Calculated properties

| Crystal | System | Theory | Remark | Theoretical largest spacing between adjacent energy levels near the Fermi level [eV] | experiment |
|---|---|---|---|---|---|
| 8H-zinc(II) sulfide | Ti-for-Zn substitution (site 4 of 4), 1/24 substitution | r²SCAN | doubtful | 1.849 | undoped ZnS (8H, P63mc): band gap = 3.83 eV |